Calculated properties

We ran PBE on the (010) surface plane of GeSnTe$_{2}$ in Cm, monoclinic (film thickness 6.4 Å) and found that its specific surface energy is 0.30 J m-2.
When a Va$_{S}$[0] center in B1 scandium monosulfide (32-atom cell, S-rich growth conditions) is calculated with PBE, the formation energy E$_{f}$ is 3.57 eV.